Calculations on triclinic K₃LiMgP₁₄ (P1, No. 1) with LAK yield a net moment of 0.00 μB/atom.